- ordered Hf0.5Zr0.5Se3 [#6]: r2SCAN+rVV10 volume 23.8 Å³ per atom
- Mg7FeSi4O16 [P-1]: HSE06 calculated band gap 4.05 eV
- Ba3RhIn2 [#15]: r²SCAN electrons per atom (filled shells, Ba 5p) 6.0, band centre from the Fermi level (filled shells, Ba 5p) -14.28 eV, electrons per atom (filled shells, Rh 4d) 8.8, band centre from the Fermi level (filled shells, Rh 4d) -2.08 eV, electrons per atom (filled shells, In 5s) 1.4, band centre from the Fermi level (filled shells, In 5s) -5.52 eV
- KLuGe2O6 [C2/c]: HSE06 calculated band gap 5.37 eV
- Cr2NiRh [#123]: r²SCAN field gradient Vzz (Cr) 1.15 ×10²¹ V/m², field gradient's asymmetry (Cr) 0.49, quadrupole coupling size (Cr) 4.19 MHz, highest NQR line (Cr) 2.18 MHz, field gradient Vzz (Ni) 0.55 ×10²¹ V/m², field gradient's asymmetry (Ni) 0.00
- C21H15BiO6 [R3]: r2SCAN+rVV10 shear modulus 7.1 GPa, Young's modulus 18.5 GPa, Poisson ratio 0.30, density 2.26 g/cm³, hydrostatic bulk modulus 15.1 GPa, universal anisotropy index 2.0
- Mg2PtCu [#119]: r²SCAN formation energy -0.48 eV per atom
- K2SrI2Br2 [C2/m]: r²SCAN r2SCAN gap without the coupling 4.28 eV